| compound | space group | method | cell volume per atom [Å^3/atom] |
|---|---|---|---|
| MgZn₃S₄ | #156 | PBEsol | 20 |